When Ba3Ga2Al3 (#194) (structure optimized with r2SCAN) is calculated with r2SCAN + SOC, the ρ₀λ product along a (constant mean free path approximation) is 32.1 ×10⁻¹⁶ Ω m², the ρ₀λ product along c (constant mean free path approximation) is 29.6 ×10⁻¹⁶ Ω m² and the resistivity times electron mean free path (same λ for all states, from the directional mean of the conductivity) is 31.2 ×10⁻¹⁶ Ω m².
When Hf0.5Zr0.5O2 + 3.12 at.% Mg (cation basis), orthorhombic Pbca, antipolar, with 1.56% of O sites empty to balance the dopant charge (epitaxially strained to the (111) plane of the polar phase at +1% biaxial strain, in its own lowest-energy orientation, single Zr16Hf15MgO63 SQS) is calculated with HSE06 on r2SCAN+rVV10 geometries (remark: not checked against measurements), the relative energy with respect to the ferroelectric Pca2_1 film is -1.6 meV per formula unit.
When a surface Pd atom (bonded to 9 Pd, and to Cl and Mo of the adsorbate; 0.1 Å above the adsorbate-free surface's top heavy atom) beside the adsorbed product of the step MoO2Cl2 → MoO2Cl* + Cl* on clean Pd(111) surface (at a coverage of 0.95/nm²) is calculated with r2SCAN ΔSCF on r2SCAN+rVV10 geometries (remark: its lab check passed, but had no case like this; the product may have lower forms), the Fermi-referenced Pd 3d5/2 XPS binding energy calibrated to a single measured peak is 335.26 eV, the Pd 3d5/2 relative binding energy (substrate line set to zero) is 0.17 eV, the Pd 3d5/2 BE shift from the substrate line (initial-state part only) is -0.06 eV and the core-hole screening contribution to the Pd 3d5/2 BE shift relative to the substrate signal is 0.23 eV.
When gaseous c-C4H3F5 (name: 1,1,2,2,3-pentafluorocyclobutane) is calculated with ωB97M-V//ωB97X-D3(BJ), the ΔE_relax (cation, neutral geometry → cation geometry) is -1.31 eV.
When gaseous SnMe2F (name: fluorodimethyltin) is calculated with ωB97M-V without VV10//ωB97X-D3(BJ) (remark: not checked against measurements), the average static electronic dipole polarizability is 10.4 Å3.
When germanium incorporated on the yttrium sublattice in C-type yttrium oxide (charge -1, on the Y site with 6 O at 2.28 Å, atom: Ge with 3 O at 2.01 to 2.06 Å, part of the defect) is calculated with PBEsol ΔSCF on r2SCAN geometries (remark: such values missed their lab check), the Ge 2p XPS chemical shift vs. Ge on the Y site (q = +1) is -1.62 eV.
When the gas-phase reaction SiH3(CH2SiMe3) → SiH3 + CH2SiMe3 is calculated with a collision-limit estimate on PBE0-D3(BJ) (remark: not checked against measurements), the log₁₀ of the upper-bound high-pressure-limit rate coefficient in s⁻¹ at 200 °C is -20.2, the log₁₀ of the upper-bound high-pressure-limit rate coefficient in s⁻¹ at 300 °C is -13.3 and the log₁₀ of the upper-bound high-pressure-limit rate coefficient in s⁻¹ at 400 °C is -8.5.
We ran PBEsol on HSE06 geometries on interstitial oxygen in gallium nitride (GaN) (charge -1, spin 1/2, about Cs symmetry, nucleus: Ga with 4 N at 1.83 to 1.97 Å, 1.83 Å from the atom with the most spin) (remark: this charge is never the stable one; the isotropic part lacks core polarization) and found that its gallium-69 contact hyperfine constant is -73.6 MHz and its b(⁶⁹Ga) (axial hf term, A∥ = a + 2b) is 3.57 MHz.
We ran one-shot HSE06 on r2SCAN+rVV10 orbitals and geometries on a slab model of the monoclinic HfO2 (110) surface (P21/c, free-standing, 8 cation layers) (1 H2O adsorbed on each surface per 38 Å² cell) (remark: not checked against measurements; sensitive to the arrangement of H) and found that its IP − IP_bare (each from the bulk valence band edge and averaged over both faces) is 0.73 eV.
When H2O/hydroxylated α-Al2O3(0001), bridging OH density 15.3 nm⁻² (adsorbed without dissociation, 0.73/nm²) is calculated with HSE06-D3//r2SCAN+rVV10 (remark: not checked against measurements), the adsorption energy, negative when adsorption is favourable is -0.68 eV.
We ran LAK on r2SCAN geometries on an O vacancy (charge +1; the missing O was bonded to 2 In, 1 Ga and 1 Zn; nearest metals Ga at 1.8 Å, Zn at 2.0 Å, In at 2.5 Å, In at 3.0 Å and Ga at 3.5 Å) in non-crystalline In–Ga–Zn oxide with [In]:[Ga]:[Zn] = 5:1:3 (remark: not checked against measurements; a learned potential made the glass; this form is never the stable one in HSE06) and found that its root-mean-square width of the entire electron spin resonance spectrum arising from indium, gallium and hydrogen hyperfine interactions is 55.6 mT, its square root of the second central moment of the full EPR spectrum due to In, Ga and H hyperfine interactions without the nucleus contributing most is 5.9 mT and its spin-density participation ratio normalised to a cell of about 170 atoms is 0.044.
When the gas-phase dissociative electron attachment e⁻ + VOF3 → VOF2⁻ + F is calculated with ωB97M-V//ωB97X-D3(BJ) (remark: not checked against measurements; unsure, as CCSD(T) disagrees), the thermodynamic threshold energy at 0 K is 2.48 eV.
When the gas-phase dissociative electron attachment e⁻ + MeSO3H → CH3SO3⁻ + H (parent molecule: methanesulfonic acid) is calculated with ωB97M-V//ωB97X-D3(BJ) (remark: not checked against measurements), the thermodynamic threshold energy at 0 K is 0.22 eV.
We ran ωB97M-V//ωB97X-D3(BJ) on Br loss from RuBr3⁺ to give RuBr2⁺ in the gas phase (remark: not checked against measurements; a ground state's spin is unsure) and found that its E_diss at 0 K is 1.88 eV.
When an O atom (bonded to 2 Ga and 1 Zn; 2.28 Å from the defect) at interstitial H (charge -1; as a hydroxyl; nearest metals Zn at 2.6 Å, In at 2.6 Å, In at 2.7 Å, Ga at 3.0 Å and Ga at 3.1 Å) in amorphous In-Ga-Zn oxide (In:Ga:Zn = 1:3:2) is calculated with r²SCAN (remark: such values missed their lab check; a learned potential made the glass; metals trap two of the electrons, and in HSE06 such forms are almost never as stable as charge +1), the ¹⁷O quadrupole coupling constant (C_Q) is 3.92 MHz and the η (EFG) is 0.51.
We ran HSE06 (relaxed in HSE06) on H_i in a-InGaZnO4 (model 2 (168 atoms/cell), Fermi level at E_C, reservoir ½H2) (remark: a learned potential made the glass; not checked against measurements) and found that its E_f at the most stable site (q = +1) is -0.86 eV, its lowest formation energy over sites at charge -1, considering only hydride configurations at -1 is 0.66 eV and its formation energy of the charge -1 defect at its most stable site as an OH group with two electrons trapped alongside is 0.46 eV.